compound & space group & theory & volume [Å³/atom] \\
\hline
NaCaPuF6 & P3 & r²SCAN & 13 \\